Calculated properties

[r2SCAN+rVV10] Br2Cl2OTaTl (C2): nearest neighbours (Ta–O) = 1.84 Å, nearest neighbours (Ta–Cl) = 2.38 Å, nearest neighbours (Ta–Br) = 2.55 Å, nearest neighbours (Tl–Cl) = 3.26 Å